compound	symmetry	case	method	remark	result
HfF4 (-111) surface	-	reaction HfCl2* + F* + HCl(g) → HfCl3* + HF(g) at a top Hf atom (originally bonded to 6 F), periodic surface cell, 1.78 nm² in area	rev-vdW-DF2//r2SCAN+rVV10	not checked against measurements; a state may be metastable	reaction energy for uptake of the ligand 0.51 eV
SiO2(101) (α-cristobalite, 4.9 single silanols/nm²)	-	band of the Si-O stretch of OH bonded to Si (mixed with the motion of the slab's own bonds; the lower in wavenumber of 2 such; 2 modes per cell) at the reacting site before the step O-HfCl3* + O → O-HfOCl2* + Cl (earlier: HfCl4 binds at O-H and loses Cl as HCl), computational cell 1.6 nm² in area	rev-vdW-DF2	not checked against measurements	surface-normal component of the infrared intensity per cell 140 km/mol
InGaZnO4 (amorphous, low density, 5.53 g/cm³)	-	O atom (of a hydroxyl; neighbours In at 2.13 Å (which has 6 O), In at 2.13 Å (5 O); H at 0.972 Å; 0.97 Å from the defect) at interstitial H (charge +1; as a hydroxyl; nearest metals In at 2.6 Å, In at 2.7 Å, Zn at 2.8 Å, Zn at 3.0 Å and In at 3.1 Å)	r2SCAN with half a core hole	such values missed their lab check; a learned potential made the glass	defect-induced shift of the same atom's O K-edge onset 2.45 eV; ΔE_centroid (O K-edge XAS, relative to the same atom without the defect) 1.53 eV
the reaction H2O* → OH* + H* on Ru(10-15) precovered with 1.8 (EtCp) per nm²	-	1.69 nm² cell	harmonic transition-state theory on rev-vdW-DF2	this method missed its lab check on clean surfaces' barriers; any barrier to entering the layer is left out	log10 of the reactive sticking coefficient at 300 °C, neglecting site blocking by the layer -0.9
Ni2Si	Pnma	Be migration by the vacancy mechanism, on Ni's site, paired with a vacancy of Ni, axes b < a < c, rich limits set by the pure elements or spontaneous vacancies, ignoring other compounds	optB86b-vdW on r2SCAN geometries	the same calculation in r2SCAN missed its lab check; diffusion in real samples may be far faster	activation energy for diffusion including vacancy formation in the nickel-rich limit 2.16 eV; activation energy for diffusion including vacancy formation in the silicon-rich limit 1.35 eV
amorphous oxide with a metal composition of In:Ga:Zn = 1:4:1	-	O atom (bonded to 3 Ga; 1.93 Å from the defect) at an O vacancy holding two H (charge +2; as one H on metal and a hydroxyl; the missing O was bonded to 2 Ga and 1 Zn; nearest metals Ga at 1.8 Å, Ga at 1.9 Å, Zn at 2.6 Å, Ga at 2.9 Å and Ga at 3.7 Å)	r²SCAN	not checked against measurements; a learned potential made the glass; without the cell's charged background, about 0.2 eV higher per unit of positive charge; with the core hole its sign may differ	initial-state O 1s binding energy relative to the average for oxygen in the defect-free film 0.36 eV; O 1s BE shift (initial state only, same atom, defective minus pristine) 0.49 eV
the reaction RuH2(PF3)3* → RuH(PF3)3* + H* on Al/Ru-terminated RuAl(110)	-	-	harmonic transition-state theory on r2SCAN+rVV10//rev-vdW-DF2	the same calculation in rev-vdW-DF2 missed its lab check on barriers; the slab's lower magnetic state isn't used	lg(k_fwd/s⁻¹) at 200 °C 13.0; lg(k_fwd/s⁻¹) at 300 °C 13.1; lg(k_fwd/s⁻¹) at 400 °C 13.1; log10 of the reverse reaction rate per site in s⁻¹ at unit coverages and 300 °C 10.1
reaction W((CH3)3CN)2(N(CH3)2)2(g) + 12 O3(g) → W(s) + 12 CO(g) + 15 H2(g) + 2 N2(g) + 12 O2(g)	-	-	rev-vdW-DF2	this method missed its lab check, putting depositions too far uphill	reaction energy from total electronic energies -18.57 eV; free energy of reaction, ΔG_r, at 200 °C and a partial pressure of 1 bar for each gas -40.81 eV; free energy of reaction, ΔG_r, at 300 °C and a partial pressure of 1 bar for each gas -44.71 eV; free energy of reaction, ΔG_r, at 400 °C and a partial pressure of 1 bar for each gas -48.60 eV
HfSiO4 (hafnium orthosilicate)	I41/amd	substitutional yttrium impurity at the hafnium site, spin-polarized, total moment 1 μB at charge state 0 and 0 μB at charge state -1	HSE06 + one-dimensional multiphonon theory	the carrier changes its orbital on the way; depends on the cell's size; from an extrapolated curve; other routes probably dominate; such values missed their lab check badly, and real capture can be far faster	direct multiphonon-emission cross section for valence-band hole capture at 150 K, q = -1 1e-15 cm²
Ni3Si (trinickel silicide)	Pm-3m	vacancy-mediated manganese diffusion, occupying the Ni lattice site, associated with a missing Ni atom	RPBE on r2SCAN geometries	not checked against measurements	solute–vacancy binding enthalpy at 0 K (positive when the pair is bound) 0.04 eV
HfF4 (100) surface	-	ligand transfer F* + SiCl(CH3)3 → Cl* + SiF(CH3)3, which hands Cl to a top Hf atom (originally bonded to 6 F), periodic surface cell, 1.52 nm² in area	r2SCAN+rVV10	this method missed its lab check on barriers; a more strongly bound state lies off this path	overall barrier including desorption (largest rise from any state to a later one) 1.00 eV
3-atom Sn cluster on β-Si3N4(10-10) with 4.5 NH2 and 4.5 NH per nm²	-	non-reacted adsorption configuration	rev-vdW-DF2	the same calculation in r2SCAN+rVV10 missed its lab check; may include a change of the surface itself	energy of the heaped or upright form relative to the flat-lying form 0.16 eV